1. lead magnesium nickel oxide PbMgNiO4 (space group Imma, #74): r²SCAN+U electron effective mass along the c axis 0.31 mₑ, electron effective mass along [010] 0.33 mₑ, electron effective mass along the a axis 0.36 mₑ
2. CeVO4Cl (space group C2/m, #12): r²SCAN electron effective mass along [010] 10 mₑ, electron m* at 10° relative to the c axis 30 mₑ
3. Eu2(CN2)F2 (space group P-3m1, #164): r²SCAN effective mass of electrons in the (001) plane 0.81 mₑ, electron effective mass along the c axis 1.4 mₑ
4. Ag4SCl2 (space group P21/m, #11): r²SCAN+rVV10 electron effective mass along the a axis 0.31 mₑ, electron effective mass along [010] 0.47 mₑ, electron effective mass perpendicular to the ab plane 0.86 mₑ
5. Ba5Au2O8 (space group I4/mmm): r²SCAN effective mass of electrons in the (001) plane 0.47 mₑ, electron effective mass along the c axis 1.4 mₑ
6. rubidium erbium scandium selenide Rb3ErSc2Se6 (space group C2/m, #12): r²SCAN+rVV10 electron effective mass along [010] 0.57 mₑ, me* (2° from [100]) 0.58 mₑ, me* (2° from c*) 0.94 mₑ
7. strontium nickel fluoride Sr2NiF6 (space group P42/mnm, #136): r²SCAN+U effective mass of electrons in the (001) plane 20 mₑ
8. SrPdO3 (space group C2221): r²SCAN electron effective mass along [010] 0.99 mₑ, electron effective mass along the c axis 1.3 mₑ, electron effective mass along the a axis 3.5 mₑ